Crystal; Space group; System; Functional; Remark; Result
PtIrMoW; Pmmm; -; DFT-PBEsol; -; "mean density of states in a window of roughly ±0.2 eV centred on E_F 0.605 states/eV per atom; mean Fermi speed 4.873 10⁵ m/s; modulus of rigidity (Hill average) 193.7 GPa; VRH-averaged elastic modulus E 487.4 GPa; intraband plasma frequency ω_p (isotropic average) 6.241 eV; (ρλ)_avg over directions 9.055 10⁻¹⁶ Ω m²"
AlVTiN; P6̄m2; in the TiTaAlN lattice; DFT (r2SCAN); -; "⟨d_NN⟩ 2.274 angstrom; average distance from the V site to its 3 nearest neighbors 2.055 angstrom"
Ga₂InMn₂; Cmmm; -; WC; not the ground state; "mean density of states in a window of roughly ±0.2 eV centred on E_F 0.666 states/eV per atom; spin polarization near E_F -32.57 %; largest local spin magnetic moment μ_spin 2.780 μ_B"
Sn₄SSe₃; R3̄m; in the Pb₄SSe₃ lattice; PET-OMat-S (machine-learned potential); -; wavenumber of the lowest-lying optical phonon at the Brillouin zone centre (negative if imaginary) -76.41 cm-1
AuLaS₂; P2₁/m; -; PBEsol+D3; -; harmonic average of the effective mass of holes over crystal directions 0.395 m₀
LiMn3S4F2; P-3m1; +2% uniaxial strain along [11-20], other dimensions held; rVV10; without LO-TO splitting; highest optical phonon frequency at Γ 339 cm-1
MgPd₂Zr; Fm3̄m; -; DFT-PBEsol; -; heat of formation -0.69 eV/atom
BiLaO₄; I4₁/a; -; DFT-PBEsol; without LO-TO splitting; highest optical phonon frequency at Γ 604 cm-1
HgPb₇Te₈; Pmmm; -; hybrid DFT (HSE06); -; computed direct band gap 0.978 eV
TiAu4; I4/m; -; hybrid DFT (HSE06); without LO-TO splitting; highest optical phonon frequency at Γ 211 cm-1
RbKSn2Sb2; P4mm; -; DFT (r2SCAN); -; heat of formation -0.28 eV/atom
FrLuS2; P63/mmc; -; HLE16; -; average electron effective mass 0.62 m₀